Computed values

Task: estimate the rev-vdW-DF2 result for B–F bond cleavage in adsorbed BF on Pt(111), leaving B* and F* (remark: not checked against measurements).
Answer: reaction energy (each species adsorbed separately) 2.71 eV